Simulation summary

YbAg2Si2 [I4/mmm], (100) surface, 8.3 Å film
functional: DFT-PBEsol
work function φ: 4.1 eV

Ta3Al [Cmcm], (001) surface, 7.0 Å film
functional: r2SCAN+SOC
density of states within about 0.2 eV of the Fermi energy: 0.827 states/eV per atom